Ti(cyclo[CCHCHCHCH])(N(CH3)2)3 adsorbed on Si/Ti-terminated C54-TiSi2(131) (axes a < b < c) was studied in r²SCAN+rVV10//rev-vdW-DF2 (remark: the same calculation in rev-vdW-DF2 missed its lab check; an adsorbate's ring lies on the surface, and has nearly left its metal; some starts fell apart, so it may be short-lived), where its formation energy taking Ti(s), CH4(g), NH3(g) and H2(g) as the reference states equals 8.10 eV.
Within r²SCAN on r²SCAN+rVV10 geometries, Mg in place of Hf at the 180° domain wall on (100) in polar orthorhombic (Pca21) HfO2 (with the tetragonal pattern reversed and the polar layers in register, charge -2, defect at (0, 0, 0) of the non-polar parent's cell, one defect per 51 Å² of wall) (remark: not checked against measurements; uncorrected for its images' field, which can attract the wall) is found to have a binding energy between defect and domain wall, Eb > 0 for attraction of 0.293 eV and a magnitude of ΔE between the domains on either side of the wall of 0.002 eV.
Within LAK on r²SCAN geometries, an O atom (bonded to 2 In and 1 Ga at 1.92 to 2.13 Å) in a-In–Ga–Zn–O with cation ratio In:Ga:Zn = 10:1:1 (undefected host, quenched structure no. 6) (remark: such values missed their lab check; a learned potential made the glass; the sign means little, as η is near 1) is found to have a C_Q (e²qQ/h) of ¹⁷O of 3.97 MHz.
An O atom (bonded to 2 In and 1 Ga; to 1 In, 1 Ga and 1 Zn without the defect; 2.54 Å from the defect) at interstitial H (charge -1; as H on metal; nearest metals Ga at 1.6 Å, In at 2.1 Å, Zn at 2.9 Å, Zn at 3.4 Å and Zn at 3.4 Å) in a-In–Ga–Zn–O with cation ratio In:Ga:Zn = 1:2:1 was studied in DFT (r2SCAN) (remark: such values missed their lab check; a learned potential made the glass; usually not the lowest form at this charge; includes a lasting rearrangement of the glass), where its C_Q (e²qQ/h) of ¹⁷O equals 5.41 MHz and its EFG tensor asymmetry equals 0.45.